Simulation summary

ωB97M(2)//PBE0-D3(BJ) predicts that the gas-phase reaction Si(NHEt)(OMe)3 → SiH(OMe)3 + HN=CHMe (remark: not checked against measurements) has a HTS − H_reactants at 298 K, single step of 317.9 kJ mol⁻¹. PBE0-D3(BJ) predicts that the gas-phase reaction Bi(OEt)3 + NH3 → Bi(NH2)(OEt)2 + EtOH (remark: not checked against measurements; the saddle lies below the separated products; the barrier from the reactants' complex may be much higher) has an apparent enthalpy barrier of the single step at 298 K, relative to infinitely separated reactants of 22.6 kJ mol⁻¹ and an entropy of activation at 298 K and 1 bar (elementary step, from separated reactants) of -162 J/(mol K). rev-vdW-DF2//PBE0-D3(BJ) gives the gas-phase reaction Al(C2H5)2(CH3) → AlH(C2H5)(CH3) + C2H4 (remark: the same calculation in ωB97M-V missed its lab check on main-group barriers; the saddle lies below the separated products) a transition-state enthalpy relative to reactants at 298 K, one step of 103.6 kJ mol⁻¹. PBE0-D3(BJ)//ωB97X-D3(BJ) predicts that NbF5 + (CH3)3CNH2 → Nb((CH3)3CNH)F4 + HF (protonolysis, gas phase) (remark: the same calculation in ωB97M-V missed its lab check on activation energies; the saddle lies below the separated products) has a ΔH‡(298 K) relative to separated reactants on the singlet surface of 34.8 kJ mol⁻¹. ωB97M-V//PBE0-D3(BJ) gives the gas-phase reaction In(OtBu) → In(OH) + Me2C=CH2 (remark: not checked against measurements) a HTS − H_reactants at 298 K, single step of 257.5 kJ mol⁻¹, a Gibbs activation energy of the one-step reaction at 298 K and 1 bar of 255 kJ mol⁻¹, a Gibbs activation energy of the one-step reaction at 500 K and 1 bar of 253 kJ mol⁻¹ and a Gibbs activation energy of the one-step reaction at 700 K and 1 bar of 251 kJ mol⁻¹. PBE0-D3(BJ) predicts that the gas-phase reaction Zr(NHMe)(OMe)3 → ZrH(OMe)3 + HN=CH2 (remark: not checked against measurements; the saddle lies below the separated products) has a HTS − H_reactants at 298 K, single step of 179.6 kJ mol⁻¹ and a ΔS^‡ for one step at 298 K, 1 bar of -23 J/(mol K). r²SCAN-D4//PBE0-D3(BJ) gives the gas-phase reaction SbH2Br → SbH + HBr (remark: not checked against measurements; the products need a change of spin) a HTS − H_reactants at 298 K, single step of 189.4 kJ mol⁻¹. PBE0-D3(BJ)//ωB97X-D3(BJ) predicts that the gas-phase reaction Hf(CH3O)(MeCp)2(CH3) + HOSiH2OSiH2OH → Hf(OSiH2OSiH2OH)(CH3O)(MeCp)(CH3) + MeCpH (second reactant: a molecular model of a pair of neighbouring silanols; surface modeled: silica; MeCpH: 1-methylcyclopentadiene) (remark: not checked against measurements; a proton relay through the neighboring OH wasn't searched, and can be far lower) has a ΔH‡(298 K) relative to separated reactants on the singlet surface of 18.0 kJ mol⁻¹.